Bi2Te2Se, sheet, +0.8% biaxial strain in its plane / DFT-LDA (remark: doubtful: the k-points may have missed a band edge, or a crossing of bands) / ionization potential (IP) 5.62 eV